DFT results

Crystal, Symmetry, System, Functional, Remark, Result
TiW, "Cmmm, no. 65", uniaxial strain ∥ [010]: +1.5%, EAM (force field), -, elastic strain energy 2.874 meV/atom; longitudinal stress in uniaxial tension (+) or compression (−) 3.623 GPa
SnSiO4, Cmmm, +4.5% shear strain between [010] and [100], rigid-ion Morse (force field), -, elastic strain energy 6.742 meV/atom; σ_shear 4.764 GPa
ordered In0.5Ga0.5N, "P3m1, no. 156", "(11-20) plane strained biaxially by +3%, remaining dimensions unchanged", AM05, -, elastic strain energy 24.03 meV/atom; mean in-plane stress σ∥ (positive = tensile) 8.830 GPa
ordered Ba0.5Sr0.5Hf0.5Ti0.5O3, "Pmmm, no. 47", uniaxial strain ∥ [001]: +1.5%, DFT (PBE), -, elastic strain energy 2.289 meV/atom; longitudinal stress in uniaxial tension (+) or compression (−) 3.732 GPa
LaBiAl2O6, R32, "+1.5% biaxial strain in the (0001) plane, other dimensions held", PET-OMAD-S (machine-learned potential), -, elastic strain energy 6.970 meV/atom; mean in-plane stress σ∥ (positive = tensile) 6.599 GPa
PbSrTi2O6, "P4/mmm, no. 123", +1.5% shear deformation between [110] and [001], DFT (PBE), -, elastic strain energy 0.810 meV/atom; σ_shear 1.515 GPa
T1-phase sodium niobate, -, "(001) plane strained biaxially by -4.5%, remaining dimensions unchanged", SevenNet-0 (machine-learned potential), -, elastic strain energy 45.64 meV/atom; mean in-plane stress σ∥ (positive = tensile) -14.32 GPa
AgIn, "P4/mmm, no. 123", -0.5% biaxial strain parallel to (100), PET-OMat-S (machine-learned potential), -, elastic strain energy 0.039 meV/atom; mean in-plane stress σ∥ (positive = tensile) -0.069 GPa
zeta′-Au5Sn, -, -1.5% biaxial strain parallel to (0001), r2SCAN meta-GGA, "doubtful: the k-mesh, or the interpolation on it, may be too coarse", elastic strain energy 4.442 meV/atom; mean in-plane stress σ∥ (positive = tensile) -2.754 GPa
Ga2AlAs3, Imm2, +4.5% biaxial strain in the (001) plane, PET-OMat-S (machine-learned potential), -, elastic strain energy 28.40 meV/atom; mean in-plane stress σ∥ (positive = tensile) 3.987 GPa
WTe2, -, "sheet, -1% biaxial strain in its plane", optB86b-vdW, -, elastic strain energy 2.603 meV/atom; mean in-plane 2D stress (positive = tensile) -1.153 N/m
Sc5In2N7, "I4/mmm, no. 139", "(001) plane strained biaxially by -2.25%, remaining dimensions unchanged", PET-OMat-S (machine-learned potential), -, elastic strain energy 18.31 meV/atom; mean in-plane stress σ∥ (positive = tensile) -11.65 GPa
ZrAl5C6, "C2/m, no. 12", +1.5% shear deformation between [010] and [001], SevenNet-l3i5 (machine-learned potential), -, elastic strain energy 0.572 meV/atom; σ_shear 1.149 GPa
Al6P5N, "P31m, no. 157", -1.2% biaxial strain parallel to (0001), DFT (PBEsol), -, elastic strain energy 3.650 meV/atom; mean in-plane stress σ∥ (positive = tensile) -2.671 GPa
HfNbO4, "Pmmn, no. 59", +1.5% biaxial strain parallel to (001), DFT (PBE), doubtful, elastic strain energy 8.449 meV/atom
Ga2Al2Sb3P, P3m1, -1.5% biaxial strain in the (0001) plane, HSE06 hybrid DFT, doubtful: it includes the strain energy of another functional's geometry, elastic strain energy 8.194 meV/atom
Sb2STe2, -, "freestanding sheet, +2.25% in-plane biaxial strain", LAK, -, elastic strain energy 7.527 meV/atom; mean in-plane 2D stress (positive = tensile) 1.677 N/m
CdZn2S3, P3m1, +3% uniaxial strain along [11-20], DFT (PBE), -, elastic strain energy 3.776 meV/atom; longitudinal stress in uniaxial tension (+) or compression (−) 1.953 GPa
1T-HfS2, P-3m1, "+2.4% biaxial strain in the (0001) plane, other dimensions held", PBE+D3(BJ), -, elastic strain energy 12.41 meV/atom; mean in-plane stress σ∥ (positive = tensile) 3.793 GPa
tin monoxide, -, "freestanding sheet, +2.4% in-plane uniaxial strain perpendicular to the shortest lattice vector, other dimensions fixed", RPBE, -, elastic strain energy 1.803 meV/atom; 2D uniaxial stress σ (positive in tension) 0.754 N/m
ordered Sn0.25Si0.25Ge0.5, "R-3m, no. 166", +2.25% biaxial strain parallel to (0001), GFN1-xTB (tight binding), -, elastic strain energy 7.866 meV/atom; mean in-plane stress σ∥ (positive = tensile) 2.078 GPa
ε-bismuth oxide, "Pccn, no. 56", -0.5% biaxial strain parallel to (100), PBE+D3, -, elastic strain energy 0.227 meV/atom; mean in-plane stress σ∥ (positive = tensile) -0.405 GPa
w-boron nitride, "P6_3mc, no. 186", uniaxial strain ∥ [0001]: +1%, DFT (PBEsol), -, elastic strain energy 1.768 meV/atom; longitudinal stress in uniaxial tension (+) or compression (−) 10.09 GPa
Ba2Cd2BiAsF2, P4mm, +0.5% biaxial strain in the (001) plane, PET-MAD-S 1.6+D3(BJ) (machine-learned potential), -, elastic strain energy 0.258 meV/atom; mean in-plane stress σ∥ (positive = tensile) 0.321 GPa
colquiriite LiCAF, -, "(0001) plane strained biaxially by +1.5%, remaining dimensions unchanged", PET-OMat-S (machine-learned potential), -, elastic strain energy 2.460 meV/atom; mean in-plane stress σ∥ (positive = tensile) 2.095 GPa
Hf2TiMoN4, "R3m, no. 160", +2.25% biaxial strain parallel to (11-20), PET-OMAD-S (machine-learned potential), -, elastic strain energy 12.56 meV/atom; mean in-plane stress σ∥ (positive = tensile) 8.501 GPa
ordered W0.5Mo0.5S1.5Te0.5, "P3m1, no. 156", +3% biaxial strain parallel to (0001), PET-OMat-S+D3(BJ) (machine-learned potential), -, elastic strain energy 24.00 meV/atom; mean in-plane stress σ∥ (positive = tensile) 6.553 GPa
B3 aluminum arsenide, -, +2.25% shear deformation between [110] and [001], DFT (PBEsol), -, elastic strain energy 1.864 meV/atom; σ_shear 1.156 GPa
KFeSe2, C2/c, +1.5% biaxial strain in the (001) plane, SevenNet-0 (machine-learned potential), -, elastic strain energy 0.842 meV/atom; mean in-plane stress σ∥ (positive = tensile) 0.304 GPa
Ca2H2ClBr, "P4mm, no. 99", -3% biaxial strain parallel to (001), PBE+D3(BJ), -, elastic strain energy 7.104 meV/atom; mean in-plane stress σ∥ (positive = tensile) -2.196 GPa
W2S3Se, -, "sheet, +0.75% biaxial strain in its plane", PET-OMat-S (machine-learned potential), -, elastic strain energy 1.638 meV/atom; mean in-plane 2D stress (positive = tensile) 1.156 N/m
MnFe2Ni, "P4/mmm, no. 123", uniaxial strain ∥ [001]: -1%, CHGNet 0.3.0 (machine-learned potential), -, elastic strain energy 0.154 meV/atom; longitudinal stress in uniaxial tension (+) or compression (−) -0.668 GPa